DFT results

| compound | system | functional | remark | result |
|---|---|---|---|---|
| dissociation step *Ti(NH2)(HI) → *Ti(NH2) + *HI on the (100) facet of TiN terminated by both N and Ti | - | RPBE//rev-vdW-DF2 | the top lies below the separated reactants or products | intrinsic activation energy of the surface step, from the adsorbed reactant 0.58 eV |
| the reaction SiIN(C(CH3)(NCH(CH3)2))(CH(CH3)2)* → iPr-amd* + SiI* on Ni/Si-terminated NiSi(111) | iPr-amd: N,N'-diisopropylacetamidinate | RPBE//rev-vdW-DF2 | the surface itself rearranges; the saddle has no imaginary mode on a rigid slab; the saddle is mainly another motion than the bond's breaking | intrinsic activation energy of the surface step, from the adsorbed reactant 0.00 eV |
| elementary step CCCCC* → CCCC* + C* on the Ru/Si-terminated (110) surface of RuSi in the CsCl structure | - | r²SCAN+rVV10//rev-vdW-DF2 | the same calculation in rev-vdW-DF2 missed its lab check | intrinsic activation energy of the surface step, from the adsorbed reactant 1.68 eV |
| reaction Sc(CH3NC(CH3)NCH2)(Me-amd)* → Sc(Me-amd)* + CH3NC(CH3)NCH2* on Al/Sc-terminated Al3Sc(111) | Me-amd: N,N'-dimethylacetamidinate | RPBE//rev-vdW-DF2 | - | intrinsic activation energy of the surface step, from the adsorbed reactant 1.40 eV |
| the reaction Ta(NH2)Cl2* → Ta(NH2)Cl* + Cl* on N-terminated ε-TaN(10-11) | - | optB88-vdW//rev-vdW-DF2 | the same calculation in rev-vdW-DF2 missed its lab check | intrinsic activation energy of the surface step, from the adsorbed reactant 0.14 eV |
| splitting of chemisorbed SiH2F into adsorbed SiHF and a hydrogen adatom on Si-terminated CoSi2(111) | - | r²SCAN+rVV10//rev-vdW-DF2 | the same calculation in rev-vdW-DF2 missed its lab check | intrinsic activation energy of the surface step, from the adsorbed reactant 0.04 eV |
| reaction (Cp)* → cyclo[CCHCHCHCH]* + H* on Rh(111) precovered with 4.0 CO per nm² | 1.01 nm² of surface per periodic cell | r²SCAN+rVV10//rev-vdW-DF2 | the same calculation in rev-vdW-DF2 missed its lab check on clean surfaces' barriers; the slab's lower magnetic state isn't used | intrinsic activation energy of the surface step, from the adsorbed reactant 1.26 eV; reverse E_a relative to isolated adsorbed products 0.46 eV; ΔΔE_TS (covered − clean, each vs. gas phase) -0.20 eV |
| reaction Ru(EtCp)(dmpd)* → Ru(cyclo[C(CHCH3)CHCHCHCH])(dmpd)* + H* on Ru(10-11) | dmpd: 2,4-dimethylpentadienyl | RPBE//rev-vdW-DF2 | the reactant is unbound in this method, so this means little | intrinsic activation energy of the surface step, from the adsorbed reactant 0.30 eV |
| reaction Ti(N(CH3)2)2* → Ti(N(CH3)2)* + N(CH3)2* on Si-terminated TiSi(210) (axes b < c < a) | - | rev-vdW-DF2 | this method missed its lab check; the saddle has no imaginary mode on a rigid slab | intrinsic activation energy of the surface step, from the adsorbed reactant 1.10 eV |
| CH3CCH3* → CH3CCH2* + H* on the Si/Ti-terminated C54-TiSi2(131) surface (lattice parameters a < b < c) | - | r²SCAN+rVV10//rev-vdW-DF2 | the same calculation in rev-vdW-DF2 missed its lab check | intrinsic activation energy of the surface step, from the adsorbed reactant 0.66 eV |
| the reaction Al(CH3CH(CH2)CH3)2(CH3CH(CH3)O)* → Al(CH3CH(CH2)CH3)2* + CH3CH(CH3)O* on Al-terminated γ-TiAl(110) | - | rev-vdW-DF2 | this method missed its lab check | intrinsic activation energy of the surface step, from the adsorbed reactant 0.79 eV; transition-state level on the energy profile, with the gas-phase reactant as zero -1.27 eV |
| conversion of adsorbed MoO2(NH3) to adsorbed MoO(NH2)(OH) on Mo/N-terminated β-Mo2N(001) | - | RPBE//rev-vdW-DF2 | - | intrinsic activation energy of the surface step, from the adsorbed reactant 1.17 eV |
| decomposition of adsorbed CHCHCCH to adsorbed CHCHC and adsorbed CH on Al-terminated θ-CuAl2(001) | - | RPBE//rev-vdW-DF2 | - | intrinsic activation energy of the surface step, from the adsorbed reactant 1.38 eV |
| surface dissociation step SiCl3CH2CHCH2* + * → SiCl2CH2CHCH2* + Cl* on Co/Si-terminated CoSi(100) | - | r²SCAN+rVV10//rev-vdW-DF2 | the same calculation in rev-vdW-DF2 missed its lab check; an adsorbed state has a lower form, perhaps behind a barrier; DFT didn't follow the whole path; the slab's lower magnetic state isn't used | intrinsic activation energy of the surface step, from the adsorbed reactant 0.27 eV |
| breakdown of CH3N(CH)NH2 already adsorbed on nickel (111) into CH3NCH* and NH2* | - | r²SCAN+rVV10//rev-vdW-DF2 | the same calculation in rev-vdW-DF2 missed its lab check | intrinsic activation energy of the surface step, from the adsorbed reactant 0.26 eV |
| CH2CCH* → CHCCH* + H* on Mo(110) | - | RPBE//rev-vdW-DF2 | - | intrinsic activation energy of the surface step, from the adsorbed reactant 0.85 eV |
| splitting of chemisorbed CH3I into adsorbed CH3 and an iodine adatom on Al-terminated Al3Ta(110) | - | optB88-vdW//rev-vdW-DF2 | the same calculation in rev-vdW-DF2 missed its lab check | intrinsic activation energy of the surface step, from the adsorbed reactant 0.50 eV; transition-state level on the energy profile, with the gas-phase reactant as zero 0.00 eV |
| splitting of surface-bound BOC(CH3)(CHC(CH3)(O)) into surface-bound acac and one B adatom on the (0001) face of Co | acac: acetylacetonate | RPBE//rev-vdW-DF2 | only an estimate, as no saddle converged | intrinsic activation energy of the surface step, from the adsorbed reactant 2.00 eV |
| SiH3SiH(ads) → SiH3(ads) + SiH(ads) on PtSi(011) with Si termination, axes b < a < c | - | optB88-vdW//rev-vdW-DF2 | the same calculation in rev-vdW-DF2 missed its lab check | intrinsic activation energy of the surface step, from the adsorbed reactant 0.50 eV |
| *SiF2I2 → *SiFI2 + *F on t-MoSi2(112) (tetragonal phase, Si-terminated) | - | rev-vdW-DF2 | this method missed its lab check | intrinsic activation energy of the surface step, from the adsorbed reactant 0.77 eV; transition-state level on the energy profile, with the gas-phase reactant as zero 0.22 eV |
| splitting of chemisorbed Al(C2H5)3F into adsorbed Al(C2H5)3 and a fluorine adatom on Al-terminated RuAl(100) | - | r²SCAN+rVV10//rev-vdW-DF2 | the same calculation in rev-vdW-DF2 missed its lab check; only an estimate, as no saddle converged | intrinsic activation energy of the surface step, from the adsorbed reactant 0.42 eV |
| bond scission of adsorbed Ta(CH3)Cl that gives TaCl* and CH3* on the Si-terminated (10-12) surface of TaSi2 | - | rev-vdW-DF2 | this method missed its lab check | intrinsic activation energy of the surface step, from the adsorbed reactant 0.51 eV |
| dissociation of adsorbed cyclo[CH2CHCHCHCHCH] into adsorbed C6H6 and H on the Cu(111) surface | - | r²SCAN+rVV10//rev-vdW-DF2 | the same calculation in rev-vdW-DF2 missed its lab check | intrinsic activation energy of the surface step, from the adsorbed reactant 0.74 eV |
| CH3CH(CH2)CH3 transfer from adsorbed Al(CH3CH(CH2)CH3)F to the Al/Co-terminated CoAl(110) surface leaving adsorbed AlF | - | r²SCAN+rVV10//rev-vdW-DF2 | the same calculation in rev-vdW-DF2 missed its lab check; the slab's lower magnetic state isn't used | intrinsic activation energy of the surface step, from the adsorbed reactant 0.11 eV |